Calculated properties

HSE06 run on Ga-on-Al substitution close to the Al2O3/Al0.25Ga0.75N(0001) heterointerface, 1.7 Å deep in a-Al2O3 on Ga-face Al0.25Ga0.75N (0001), interface 1, 5 O neighbours (remark: one site in one model; shallow levels aren't counted) finished: thermodynamically stable charge state for all Fermi levels in the Al0.25Ga0.75N gap = 0.00 e
r²SCAN+rVV10 run on beta-Si3N4 (0001) (clean surface), C atom (bonded to 3 H and C; C-C 1.51 Å) of intact adsorbed GaEt3, coverage 0.67 × 10¹⁴ cm⁻² (remark: the surface is metastable, as it has a lower form; partly dissociated, with a bond stretched by over 18%; at best metastable, as a reacted form is lower) finished: shortest C–H bond = 1.09 Å, maximum C–H bond length = 1.15 Å, height h above the top non-H atom of the adsorbate-free slab = 1.8 Å
r²SCAN run on In-Ga-Zn oxide (amorphous, 2:3:1 metal atomic ratio), O atom (bonded to 3 Ga; 2.92 Å from the defect) at an O vacancy (charge 0; the missing O was bonded to 2 In and 1 Ga; nearest metals Ga at 1.5 Å, In at 2.4 Å, In at 2.5 Å, Zn at 2.9 Å and Ga at 2.9 Å) (remark: not checked against measurements; a learned potential made the glass; with the core hole its sign may differ) finished: initial-state O 1s core-level binding energy shift relative to the O average in the defect-free film = 0.20 eV, initial-state chemical shift of the O 1s XPS binding energy from the same atom's defect-free value = -0.02 eV
r²SCAN run on bixbyite Sc2O3, N interstitial migration, path: the lowest for long-range travel, charge +3 (remark: a rival form or path lies close; not checked against measurements) finished: pressure derivative of the migration barrier, dE_m/dP = -2.9 Å^3, rate of change of the diffusion barrier with equibiaxial tensile strain in the (001) plane, lowest value over orientations = 20 meV/%, dE_m/dε for in-plane biaxial strain, (001) plane (ε > 0 in tension, max. over orientations) = 47 meV/%, lower limit over orientations of the slope of hopping barrier versus tensile strain, uniaxial loading along [110] = -31 meV/%, (∂Em/∂ε)_max over orientations, uniaxial stress along [110], tension positive = 62 meV/%
HISS run on Ga_Si near the interface of the SiO2-capped polar faces of Al0.25Ga0.75N, 3.7 Å into the a-SiO2 layer from interface 1 with the (0001) metal face of Al0.25Ga0.75N, bonded to 4 O (remark: one site in one model; shallow levels aren't counted) finished: thermodynamically stable charge state for all Fermi levels in the Al0.25Ga0.75N gap = -1 e
r²SCAN run on amorphous In-Ga-Zn oxide (In:Ga:Zn = 10:1:1), In atom (bonded to 6 O; to 5 O without the defect; 3.32 Å from the defect) at an O vacancy holding one H (charge -1; as H on metal; the missing O was bonded to 2 In and 1 Ga; nearest metals In at 1.6 Å, In at 2.1 Å, Ga at 2.4 Å, Zn at 3.6 Å and In at 3.9 Å) (remark: such values missed their lab check, which had only other elements; a learned potential made the glass; it may ionize in a larger cell; metals trap two of the electrons, and in HSE06 such forms are almost never as stable as charge +1) finished: ¹¹⁵In quadrupole coupling C_Q (eQV_zz/h) = -145 MHz, electric-field-gradient (EFG) asymmetry η = 0.38
TASK on r²SCAN geometries run on AlAs (F-43m) with O on 3.12% of the As sites (6.8×10²⁰ cm⁻³), periodic array of neutral dopants, at the undoped r2SCAN lattice, site symmetry 3m, no spin-orbit coupling (remark: not checked against measurements; other states lie between the host-like edges) finished: theoretical Eg(doped) − Eg(undoped), taken between host-like band edges = 0.085 eV
PBEsol run on H/Si(001)-(2×1), band of the bend of SiH bonded to B and two Si (mixed with the rock of BH2 bonded to two Si; the higher in wavenumber of 2 such; one mode per cell) at the reacting site after the step BH3(g) + H* → BH2* + H2(g) (at a surface Si atom), in-plane cell area of 2.4 nm² (remark: not checked against measurements; other bonds also changed, which the equation doesn't show; the product may have lower forms) finished: infrared band strength per cell for out-of-plane polarisation = 0.0 km/mol
B3LYP-D4/C-PCM run on the transition state in the aqueous cleavage of the Y-O bond of Y(OH)2(H2O)-OY(OH)2(H2O) (a cluster model of Y2O3) by water, 3 further explicit waters, in pure water, hydrolysis; at this point: Y-O breaks finished: magnitude of the imaginary wavenumber = 105 1/cm
r²SCAN on HSE06 geometries run on 4H-SiC, complex formed by interstitial H and vanadium at the Si position, 4H polytype, charge 0, spin 1, on the quasi-cubic site of Si, about Cs symmetry, nucleus: Si with 4 C at 1.84 to 1.90 Å, 3.15 Å from the atom with the most spin, mean of 2 alike (remark: the isotropic part lacks core polarization) finished: ²⁹Si isotropic hf coupling (Axx + Ayy + Azz)/3 = -8.38 MHz, ²⁹Si dipolar hyperfine coupling T (A∥ = a_iso + 2T) = -0.57 MHz
HSE06 run on bixbyite In2O3 (space group Ia-3), complex formed by N at the O position and Ga at the In position, charge +2, spin 1/2, on the In site with 6 O at a mean 2.19 Å, about C1 symmetry, nucleus: In with 5 O at 2.10 to 2.17 Å, 3.04 Å from the atom with the most spin finished: CQ(¹¹⁵In) = 328 MHz, EFG asymmetry (Vxx − Vyy)/Vzz = 0.17, net unpaired spin inside the atomic Voronoi polyhedron = 0.010 electrons, spin-up minus spin-down s occupation in the atom's PAW sphere = -0.001 electrons, site-projected net spin of p character (PAW sphere) = 0.002 electrons, d-projected spin magnetization within the atom's PAW sphere = 0.003 electrons
r²SCAN molecular dynamics run on monolayer of MoS2, then modified (S replaced by 2 O: 5.7 per nm²), recoil ejection of SO3 from the surface, kick along the outward normal to the group SO3 as a whole with ligands that it shared with its neighbours, which has 1 S-O and 1 O-Mo bonds to the surface and whose S lies 0.71 Å below the highest atom, 1.40 nm² cell at 0 K, one trajectory after a recoil of 2.007 eV (remark: may be off, as the trajectory didn't conserve energy well) finished: normal translational energy of SO3 at t = 29.04 fs = 0.80 eV, normal translational energy of SO3 at t = 74.04 fs = 0.44 eV, normal translational energy of SO3 at t = 122.04 fs = 0.36 eV, normal translational energy of SO3 at t = 179.04 fs = 0.33 eV, normal translational energy of SO3 at t = 236.04 fs = 0.31 eV